{"compound": "CdSe (10-10) (P6_3mc)/Al2O3 (0001) (R-3c)", "method": "r2SCAN+rVV10 with HSE06 band edges", "valence offset (film less substrate) [eV]": 3.19, "conduction offset (film less substrate) [eV]": -3.54}
{"compound": "WSi2 (001) (I4/mmm) grown on CdSe (11-20) (P6_3mc)", "method": "r2SCAN+rVV10", "remark": "this method failed a lab check: work of separation", "work of separation [J/m²]": 1.05}
{"compound": "Sc (10-10)/monolayer MoTe2 junction", "method": "r2SCAN+rVV10", "unrelaxed work of separation [J/m²]": 1.645, "spacing [Å]": 2.191, "work function of the contact [eV]": 3.701, "change of vacuum level on adding the sheet [eV]": 0.632}
{"compound": "Ti2Ga3 on InGaP2(110)", "method": "r2SCAN with HSE06 band edges", "remark": "this method failed its lab check", "electron barrier [eV]": 0.78, "hole barrier [eV]": 0.96}
{"compound": "Pnma Ca2GeO4(010) on P21/m ZrS3(001)", "method": "r2SCAN+rVV10", "work of separation [J/m²]": 0.35, "shortest distance across [Å]": 2.95, "interface dipole [eV]": 0.04}
{"compound": "CaSi2 on a Ge (110) substrate", "method": "r2SCAN with HSE06 band edges", "electron barrier [eV]": 0.80, "hole barrier [eV]": -0.15}
{"compound": "ScVO4 (110) (I4_1/amd) grown on PbS (100) (Fm-3m)", "method": "r2SCAN+rVV10", "work of separation [J/m²]": 0.30, "shortest distance across [Å]": 2.79, "interface dipole [eV]": 0.68}
{"compound": "Fd-3m NdMg2(111) on P42/nmc ZrO2(101)", "method": "r2SCAN+rVV10", "shortest distance across [Å]": 2.04, "interface dipole [eV]": 0.24}
{"compound": "Nb (110)/GaN (10−10) (wurtzite structure) interface", "method": "r2SCAN+rVV10", "remark": "this method failed its lab check", "work of separation [J/m²]": 3.22, "work of adhesion (at most twice the metal's surface energy) [J/m²]": 3.22, "contact angle [degrees]": 73}
{"compound": "Ta2B on a SiGe (001) substrate", "method": "DFT (r2SCAN)", "interface energy [J/m²]": 0.84}
{"compound": "Ir (001)/TaN (001) (rock salt structure) interface", "method": "r2SCAN+rVV10", "remark": "this method failed its lab check", "contact angle [degrees]": 65}
{"compound": "Hf (10-11) (P6_3/mmc) grown on BaTiO3 (11-20) (R3m)", "method": "r2SCAN+rVV10", "shortest distance across [Å]": 2.11, "interface dipole [eV]": 0.50}
{"compound": "H as an interstitial at the interface of NiSi2(111) on Si(111), type A", "system": "1.95×10¹⁴ per cm²", "method": "hybrid DFT (HSE06)", "remark": "another sort of site lies lower; an idealized interface; the same calculation in r2SCAN failed its lab check", "electron barrier [eV]": 0.60, "hole barrier [eV]": 0.55}
{"compound": "LaRh2 (100) (Fd-3m) grown on RuS2 (100) (Pa-3)", "method": "r2SCAN+rVV10", "remark": "this method failed a lab check: work of separation", "work of separation [J/m²]": 2.60}
{"compound": "largely disordered Ca/amorphous ZrO2, interfacial oxygen 2 nm⁻²", "method": "r2SCAN with HSE06 band edges", "remark": "a learned potential made the glass; doubtful", "hole barrier [eV]": 4.40}
{"compound": "junction between SrTiO3 and BaTiO3, coherently strained to (001)-oriented KTaO3", "method": "a dielectric-dependent hybrid + SOC", "hole barrier from the first layer into the second [eV]": -0.010, "calculated first layer's gap [eV]": 3.371, "calculated second layer's gap [eV]": 3.197, "expt.": "the interface of SrTiO3 with BaTiO3: valence band offset 0 eV (in size)"}